First-principles data

Calculations on an O atom (bonded to 3 In and 2 Zn; 3.03 Å from the defect) at an O vacancy (charge 0; the missing O was bonded to 3 In and 1 Zn; nearest metals In at 2.0 Å, In at 2.0 Å, In at 2.7 Å, Zn at 2.7 Å and Zn at 2.9 Å) in amorphous In-Zn oxide (In:Zn = 1:3) with HSE06 on r²SCAN geometries (remark: such values missed their lab check; a learned potential made the glass; it may ionize in a larger cell) yield a ¹⁷O NMR quadrupolar coupling parameter C_Q of -1.80 MHz.
Calculations on an O atom (bonded to 3 In and 1 Zn; 2.79 Å from the defect) at interstitial H (charge -1; as a hydroxyl; nearest metals Ga at 2.5 Å, In at 2.6 Å, In at 2.8 Å, In at 2.8 Å and In at 3.1 Å) in amorphous InGaZnO4 of low density (5.24 g/cm³) with LAK on r²SCAN geometries (remark: such values missed their lab check; a learned potential made the glass; metals trap two of the electrons, and in HSE06 such forms are almost never as stable as charge +1) yield a ¹⁷O NMR quadrupolar coupling parameter C_Q of 2.51 MHz.
Calculations on an O atom (bonded to 1 In and 2 Ga at 1.90 to 2.10 Å) in amorphous mixed oxide of indium, gallium and zinc in the atomic proportions 2:3:1 (sample 2, generated by quenching, no defect introduced) with DFT (r2SCAN) (remark: such values missed their lab check; a learned potential made the glass) yield a ¹⁷O NMR quadrupolar coupling parameter C_Q of 3.81 MHz and a quadrupole asymmetry parameter η of 0.59.
With DFT (r2SCAN), we obtain for an O atom (bonded to 4 In; 3.04 Å from the defect) at interstitial H (charge -1; as a hydroxyl; nearest metals In at 2.3 Å, Zn at 2.3 Å, In at 2.4 Å, In at 2.5 Å and In at 2.9 Å) in a-InZnO (In:Zn = 2:1) (remark: such values missed their lab check; a learned potential made the glass; it may ionize in a larger cell; metals trap two of the electrons, and in HSE06 such forms are almost never as stable as charge +1; includes a lasting rearrangement of the glass) a ¹⁷O NMR quadrupolar coupling parameter C_Q of -1.87 MHz and a quadrupole asymmetry parameter η of 0.84.
Calculations on an O atom (bonded to 4 In; 2.94 Å from the defect) at interstitial H (charge -1; as a hydroxyl; nearest metals In at 2.7 Å, In at 2.7 Å, In at 2.7 Å, In at 2.8 Å and In at 2.9 Å) in amorphous In-Ga oxide (In:Ga = 3:1) with HSE06 on r²SCAN geometries (remark: such values missed their lab check; a learned potential made the glass; it may ionize in a larger cell; metals trap two of the electrons, and in HSE06 such forms are almost never as stable as charge +1) yield a ¹⁷O NMR quadrupolar coupling parameter C_Q of 3.16 MHz.
Calculations on an O atom (bonded to 1 In and 3 Zn at 1.95 to 2.32 Å) in a-InZnO (In:Zn = 1:2) (sample 1, generated by quenching, no defect introduced) with HSE06 on r²SCAN geometries (remark: such values missed their lab check; a learned potential made the glass) yield a ¹⁷O NMR quadrupolar coupling parameter C_Q of -1.92 MHz.
With DFT (r2SCAN), we obtain for an O atom (bonded to 2 In and 2 Ga at 1.91 to 2.43 Å) in amorphous mixed oxide of indium, gallium and zinc in the atomic proportions 3:1:2 (sample 7, generated by quenching, no defect introduced) (remark: such values missed their lab check; a learned potential made the glass) a ¹⁷O NMR quadrupolar coupling parameter C_Q of 4.69 MHz and a quadrupole asymmetry parameter η of 0.60.
Calculations on an O atom (bonded to 2 In and 1 Ga; 3.16 Å from the defect) at interstitial H (charge -1; as H on metal; nearest metals In at 1.8 Å, Ga at 2.7 Å, In at 2.8 Å, Ga at 2.9 Å and Ga at 3.1 Å) in amorphous In-Ga oxide (In:Ga = 1:1) with HSE06 on r²SCAN geometries (remark: such values missed their lab check; a learned potential made the glass; usually not the lowest form at this charge) yield a ¹⁷O NMR quadrupolar coupling parameter C_Q of 5.46 MHz.